Computed values

formula & system & functional & remark & free-surface segregation energy from a substitutional site in bulk Cu (negative if bound) (solute left where the cleavage finds it) [eV] \\
\hline
Ta at the Σ5 (001) twist boundary in face-centred cubic Cu & A = 0.64 nm² per solute & r²SCAN & not checked against measurements & 0.78 \\